Calculated properties

LiTi3S6 [P-3m1], Se_S center (site 2 of 3), substitution level 1/18 by GGA-PBEsol (remark: doubtful) -> density of states within about 0.4 eV of the Fermi level 0.355 states/eV per atom
Ga3P3H2 [R3m], 2D sheet, layer count 1 by r2SCAN+D3(BJ) (remark: doubtful) -> ionization energy 3.6 eV
ordered In0.5Al0.5Sb(11-20) slab [P3m1], t_film = 6.7 Å by HSE06@PBE -> ionization energy 5.2 eV
Pb2Sn4S3Se3 [Pm] by GGA-PBE -> calculated gap between filled and empty levels 0.000 eV
TiTaCN [R3m], S substituting for N, 1 in 7 by r²SCAN -> density of states within about 0.4 eV of the Fermi level 0.336 states/eV per atom
CsKTeCl6 [F-43m], neutral V_Cl center, supercell size: 36 atoms, reference: pure elements by DFT-LDA (remark: doubtful: it includes the strain energy of another functional's geometry) -> defect formation energy 2.0 eV
Ti3CN2 [Immm] by GFN1-xTB (tight binding) -> highest zone-centre vibration of the computed cell 538.4 cm⁻¹, energy of mixing from TiN and TiC in the Fm-3m structure -55.93 meV/atom
CoNi2, (0001) slab, ~12 Å thick ({111} of the parent cubic lattice) by DFT-LDA -> net moment 1.0 μB/atom